DFT results

DFT (LDA) run on WC-type niobium mononitride, (11-20)-oriented surface, 10.2 Å thick film finished: avg. NN distance r_NN = 2.141 angstrom, film thickness t from the outermost nuclear positions = 8.570 angstrom, separation of the closest pair of atoms = 2.032 angstrom
DFT (r2SCAN) run on InAlP2 (P-4m2), (100) surface, 14.0 Å film finished: avg. NN distance r_NN = 2.422 angstrom, film thickness t from the outermost nuclear positions = 12.74 angstrom, separation of the closest pair of atoms = 2.320 angstrom
DFT (PBE) run on Cs5Sr2BiSb2 (I4mm), (100) surface, 9.0 Å film finished: avg. NN distance r_NN = 3.655 angstrom, separation of the closest pair of atoms = 3.230 angstrom
DFT (PBEsol) run on theta-TaN (P-6m2), (11-20) surface, 7.3 Å film finished: avg. NN distance r_NN = 2.133 angstrom, film thickness t from the outermost nuclear positions = 5.669 angstrom, separation of the closest pair of atoms = 2.048 angstrom
DFT (PBEsol) run on rutile stannic oxide, (100)-oriented surface, 4.8 Å thick film finished: avg. NN distance r_NN = 2.010 angstrom, film thickness t from the outermost nuclear positions = 4.444 angstrom, separation of the closest pair of atoms = 2.004 angstrom
DFT (PBEsol) run on TiSi, (100) film, about 11 Å thick, with Zr for the outermost Ti finished: avg. NN distance r_NN = 2.651 angstrom, vertical distance between the top and bottom atoms = 9.456 angstrom, shortest interatomic distance between a substituted site and the remainder of the film = 2.740 angstrom
DFT (PBE) run on Al2GaN4Sc (Cm, #8), (010)-oriented surface, 6.5 Å thick film finished: avg. NN distance r_NN = 1.875 angstrom, film thickness t from the outermost nuclear positions = 5.233 angstrom, separation of the closest pair of atoms = 1.803 angstrom
DFT (PBE) run on NbReSi4 (C2/m, #12), (100)-oriented surface, 11.9 Å thick film finished: avg. NN distance r_NN = 2.529 angstrom, film thickness t from the outermost nuclear positions = 10.83 angstrom, separation of the closest pair of atoms = 2.417 angstrom
DFT (PBEsol) run on V2W3 (C2/m), (110) surface, 12.3 Å film finished: avg. NN distance r_NN = 2.552 angstrom, film thickness t from the outermost nuclear positions = 11.10 angstrom, separation of the closest pair of atoms = 2.426 angstrom
DFT (PBEsol) run on BaSr (Cmmm, #65), (010)-oriented surface, 13.4 Å thick film finished: avg. NN distance r_NN = 4.080 angstrom, film thickness t from the outermost nuclear positions = 10.12 angstrom, separation of the closest pair of atoms = 4.025 angstrom
DFT (PBE) run on HfMgN2 (I-42d, #122), (110)-oriented surface, 6.9 Å thick film finished: avg. NN distance r_NN = 2.017 angstrom, film thickness t from the outermost nuclear positions = 5.265 angstrom, separation of the closest pair of atoms = 1.932 angstrom
DFT (PBE) run on BiSb3Se2Te4 (Cm), (010) surface, 8.4 Å film finished: avg. NN distance r_NN = 2.743 angstrom, film thickness t from the outermost nuclear positions = 8.852 angstrom, separation of the closest pair of atoms = 2.564 angstrom